{"formula": "CrTaSe₄", "sg": "Pmn2₁", "case": "2D slab, 2 monolayers", "xc": "rev-vdW-DF2", "D(E) averaged from about 0.2 eV below to about 0.2 eV above EF [states/eV per atom]": 0.380, "spin polarization near the Fermi level [%]": 14.47, "largest single-site spin moment (m_max) [μB]": 2.592}
{"formula": "ScTaO₄", "sg": "C2/m", "case": "(001) surface plane, thickness t = 6.5 Å", "xc": "GGA-PBEsol", "mean nearest-neighbour (NN) spacing [Å]": 1.925, "geometric slab thickness excluding atomic radii [Å]": 4.819, "minimum interatomic distance [Å]": 1.821}